| compound | space group | system | functional | remark | surface energy [J/m²] |
|---|---|---|---|---|---|
| La3Ni3Ga | Cmcm | (001) face, non-spin-polarized | DFT-r2SCAN | - | 0.90 |
| KCuSc2Se4 | Cmcm | (110) face | r2SCAN+rVV10 | - | 0.63 |
| trirutile-type nickel tantalate | - | (110) face | r2SCAN+U | - | 1.09 |
| HfBe8Sn7As16 | I-4 | (213) face | DFT-r2SCAN | - | 0.92 |
| stannite Cu2CdSiTe4 | - | (103) face | DFT-r2SCAN | - | 0.41 |
| Hf2Al | I4/mcm | (310) face | DFT-PBEsol | - | 2.03 |
| SrSmAl3O7 | Cmm2 | (331) surface | DFT-r2SCAN | - | 1.54 |
| ZnIn2SnO6 | R3 | (10-17) face | r2SCAN+rVV10 | may be polar | 1.56 |